DFT results

gaseous MnF by r2SCAN-D4//PBE0-D3(BJ) => energy of the broken-symmetry quintet relative to the septet 78.7 kJ/mol
gaseous MnCl by PBE0-D3(BJ) => energy of the broken-symmetry quintet relative to the septet 63.2 kJ/mol